DFT results

atomic F adsorbed on Si-terminated MnP-type RhSi(011) (axes b < a < c) by r2SCAN+rVV10//rev-vdW-DF2 (remark: the same calculation in rev-vdW-DF2 missed its lab check) => ΔE_ads (negative for stable adsorption) -5.41 eV, E_form using HF gas and H₂ gas as references -1.74 eV
amorphous Si3N4 with 4.3 NH2 and 4.3 NH per nm², reaction [C3H4F3S]* + MoO2Cl2 → Cl* + [C3H4F3S]MoO2Cl at a full inhibitor layer of CF3C2H4SH (bound by CF3C2H4SH + NH2* → C3H4SF3* + NH3; 3.4 per nm²), less one molecule per cell,, 1.16 nm² cell by rev-vdW-DF2//r2SCAN+rVV10 (remark: not checked against measurements; a higher saddle may lie on the way; a lower path may exist; an unconfirmed saddle; its edge-sharing tetrahedra may be unusually reactive; one patch of a glass that a learned potential made; the reference layer relaxed to a lower form; the slab has a lower form) => ΔETS (vs. separated reactants) 0.86 eV, energy barrier with respect to the adsorbed state 1.53 eV
CH4 adsorbed on Ru(0001) precovered with 13.8 CH per nm², 1.02 nm² cell by RPBE//rev-vdW-DF2 (remark: the same calculation in rev-vdW-DF2 missed its lab check on clean surfaces) => ΔE_ads (negative for stable adsorption) 0.09 eV, weakening of adsorption relative to the clean surface (positive if weaker) -0.02 eV
bare monoclinic ZrO2(-111), C atom (bonded to 3 H and N; one of 4 alike) of intact adsorbed Hf(NEtMe)4, coverage 0.75 per nm² by r2SCAN+rVV10 => length of the shortest carbon–hydrogen bond 1.09 Å, length of the longest carbon–hydrogen bond 1.10 Å, bond length d(C-N) 1.46 Å, height above the topmost non-hydrogen atom of the adsorbate-free surface 1.7 Å
the gas-phase dissociative ionization e⁻ + GaMeCl → GaMe + Cl⁺ + 2 e⁻ by ωB97M-V//ωB97X-D3(BJ) (remark: not checked against measurements) => thermochemical threshold at 0 K 15.87 eV
clean (111) surface of copper, reaction HfCl4 → HfCl3* + Cl* at a full inhibitor layer of ethanethiol (bound by EtSH → C2H5S* + ½ H2; 6.1 per nm²), 10 Pa gas pressure, 1.48 nm² cell by transition-state theory on rev-vdW-DF2//r2SCAN+rVV10 (remark: not checked against measurements; from a constrained structure, not a true saddle; includes a rearrangement of the surface; the inhibitors move aside, over an unknown barrier; with estimated vibrations) => log10 of the forward rate constant from the adsorbed state (s⁻¹) at 250 °C 3.6
amorphous InGaZnO4 of low density (4.75 g/cm³), In atom (bonded to 4 O; 3.43 Å from the defect) at interstitial H (charge -1; as H on metal; nearest metals Ga at 1.7 Å, Zn at 1.8 Å, Ga at 3.1 Å, In at 3.4 Å and In at 3.5 Å) by LAK on r2SCAN geometries (remark: such values missed their lab check, which had only other elements; a learned potential made the glass; usually not the lowest form at this charge) => quadrupole coupling constant C_Q of ¹¹⁵In 260 MHz
amorphous Ga2O3, Ga atom (neighbours O at 1.90, 1.93, 1.94, 1.94, 2.05 and 2.16 Å; nearest metal Ga at 2.99 Å; 4.32 Å from the defect) at an O vacancy (charge +1; the missing O was bonded to 3 Ga; nearest metals Ga at 1.9 Å, Ga at 2.3 Å, Ga at 2.9 Å, Ga at 3.2 Å and Ga at 3.5 Å) by DFT (r2SCAN) (remark: not checked against measurements; a learned potential made the glass; this method's Ga and In couplings were 30 to 70% too small in two measured radicals; the isotropic part lacks core polarization; this form is never the stable one in HSE06) => A_iso(⁶⁹Ga) 28.8 MHz, smallest-magnitude principal value of the ⁶⁹Ga hyperfine tensor 28.3 MHz, intermediate-magnitude principal component of the gallium-69 hyperfine interaction 28.5 MHz, largest-magnitude principal value of the ⁶⁹Ga hyperfine tensor 29.4 MHz
gas-phase reaction GeMeCl3 → GeCl3 + Me by ωB97M-V//PBE0-D3(BJ) => bond dissociation enthalpy (BDE) at 298 K 328.4 kJ/mol, ΔG (298 K, 1 bar) 280 kJ/mol, ΔG (500 K, 1 bar) 247 kJ/mol, ΔG (700 K, 1 bar) 214 kJ/mol
GaAl7N8 (space group Cm), interstitial Zn, an ordered alloy by r2SCAN with HSE06 band edges (remark: a lower state may be missing; the host's gap may be too narrow) => (0/2+) charge transition level above the VBM 3.79 eV, (0/2+) charge transition level below the CBM 1.44 eV
amorphous phase of In-Ga-Zn-O with 3:1:2 cation stoichiometry, Ga atom (bonded to 4 O at 1.82 to 1.88 Å), non-defective cell, melt-quench realization 7 by DFT (r2SCAN) (remark: such values missed their lab check; a learned potential made the glass; the sign means little, as η is near 1) => C_Q(⁷¹Ga) -12.6 MHz, EFG tensor asymmetry 0.92
Si(111), with one H on each top Si atom, after adsorbing 3.5 HF per nm², reaction HF(g) → HF(surface, split or whole), 1.15 nm² cell by HSE06//r2SCAN+rVV10 (remark: r2SCAN+rVV10 missed its lab check on metals; a rebuilt layer, which a real surface needn't reach) => avg. reaction energy, zero to current coverage -0.93 eV, average reaction energy from 2.6 per nm² to this coverage -0.92 eV